{"compound": "SnNb3S6", "space_group": "P6322, hexagonal", "method": "PBEsol with spin–orbit coupling", "critical temperature for superconductivity with Coulomb parameter μ* = 0.10 [K]": 0.00, "critical temperature for superconductivity with Coulomb parameter μ* = 0.16 [K]": 0.00}
{"compound": "TiCuSi", "space_group": "Pnma", "method": "r2SCAN", "critical temperature for superconductivity with Coulomb parameter μ* = 0.10 [K]": 0.00, "critical temperature for superconductivity with Coulomb parameter μ* = 0.16 [K]": 0.00}
{"compound": "titanium tin carbide MAX phase", "space_group": "P63/mmc, hexagonal", "method": "PBEsol with spin–orbit coupling", "critical temperature for superconductivity with Coulomb parameter μ* = 0.10 [K]": 0.00, "critical temperature for superconductivity with Coulomb parameter μ* = 0.16 [K]": 0.00}
{"compound": "BaRh2Sn2", "space_group": "I4/mmm, tetragonal", "method": "r2SCAN", "critical temperature for superconductivity with Coulomb parameter μ* = 0.10 [K]": 0.00, "critical temperature for superconductivity with Coulomb parameter μ* = 0.16 [K]": 0.00}
{"compound": "Ti3TaN4", "space_group": "Pm-3m, cubic", "method": "PBEsol with spin–orbit coupling", "critical temperature for superconductivity with Coulomb parameter μ* = 0.10 [K]": 20, "critical temperature for superconductivity with Coulomb parameter μ* = 0.16 [K]": 14}
{"compound": "Ba3Al2Sn2", "space_group": "Immm, orthorhombic", "method": "PBEsol with spin–orbit coupling", "critical temperature for superconductivity with Coulomb parameter μ* = 0.10 [K]": 0.00, "critical temperature for superconductivity with Coulomb parameter μ* = 0.16 [K]": 0.00}
{"compound": "LaOs2Si2", "space_group": "I4/mmm, tetragonal", "method": "r2SCAN", "critical temperature for superconductivity with Coulomb parameter μ* = 0.10 [K]": 0.00, "critical temperature for superconductivity with Coulomb parameter μ* = 0.16 [K]": 0.00}
{"compound": "Sc2PdAl8", "space_group": "P4/mmm, tetragonal", "method": "r2SCAN", "critical temperature for superconductivity with Coulomb parameter μ* = 0.10 [K]": 0.00, "critical temperature for superconductivity with Coulomb parameter μ* = 0.16 [K]": 0.00}